Crystal, Symmetry, Case, Theory, Remark, Result
*AlH(CH₃)Cl → *Al(CH₃)Cl + *H on the Al/Ru-terminated RuAl(110) facet, -, -, rev-vdW-DF2, this method puts whole depositions too far uphill, "surface reaction energy ΔE, each adsorbate in its own cell 0.03 eV"
an extra Ti atom in amorphous Ta39Al14N47, -, "relaxed from the largest voids, mean over sites", r2SCAN meta-GGA, not checked against measurements; a learned potential made the glass, insertion energy relative to bulk Ti -0.05 eV
amorphous oxide of In and Ga in the atomic ratio 2:1, -, "O atom (bonded to 4 In at 2.17 to 2.22 Å), quenched, defect-free, sample ID 5", LAK on r2SCAN geometries, "such values missed their lab check; a learned potential made the glass; the sign means little, as η is near 1", ¹⁷O NMR quadrupolar coupling parameter C_Q 1.12 MHz
fourth intermediate in the aqueous cleavage of the Si-N bond of Si(NHSiH3)F2-NHSiH3 (a cluster model of silicon nitride) by two HF, -, "3 further explicit waters, etchant at 1 mol/L, its parts already together, associative path; at this point: adduct", B3LYP-D4/C-PCM, -, Si–N(leaving group) distance 1.937 Å; Si–O distance to the incoming group 1.829 Å; ∠(new ligand–central atom–leaving group) 88 deg
vacant O site near the interface between SiO₂ and relaxed Si₀.₂₅Ge₀.₇₅(001), -, "0.1 Å into the Si0.25Ge0.75 from interface 1, total charge 0, reaction: Si-Si + HF → Si-F + H-Si", RPBE, one path at one site in one model; an end point may not be fully relaxed; the path dips below its start; the path dips below its end; not checked against measurements, energy of reaction (final minus initial state) 0.28 eV
hafnium diboride, "P6/mmm, no. 191", "Ir atom occupying a B lattice site (Ir(B)), Δμ_i ≤ 0 and vacancy E_f ≥ 0 as the only bounds on the rich limits, no limits from other compounds", r2SCAN meta-GGA, not checked against measurements; may not be converged with the cell's size, heat of solution of bulk iridium at the Hf-rich limit 3.15 eV; heat of solution of bulk iridium at the B-rich limit 4.76 eV
ZrO₂ in the tetragonal P42/nmc phase with 6.25% gallium and 6.25% vanadium substitution on the cation sublattice, -, "stress-free, Zr₂₈Ga₂V₂O₆₄ SQS supercell, one configuration", DFT (PBEsol), "the same calculation in r2SCAN+rVV10 missed its lab check; the tetragonal cell is distorted, and is tetragonal only on average", E − E_mono 11.9 meV per formula unit
clean Si(100)-p(2×2) with buckled dimers, -, "Cl atom (bonded to Mo, and to Si of the surface; one of 4 alike) of intact adsorbed MoCl5, adsorbed at an areal density of 0.85/nm²", HSE06 ΔSCF on r2SCAN+rVV10 geometries, "not checked against measurements; may be in another magnetic state; at best metastable, as a reacted form is lower; less sure, as electrons probably drifted into a level that the hole pulls down", Cl 2p3/2 core-electron binding energy shift (ΔCEBE) relative to Cl bound to H in an isolated HCl molecule -2.32 eV